First-principles data

crystal	system	method	remark	substitutional energy [eV]
antiperovskite Y3AlC	Hg at the Al position (Hg(Al)), sublattice concentration 1/8	SCAN+rVV10	doubtful: it includes the strain energy of another functional's geometry	-0.3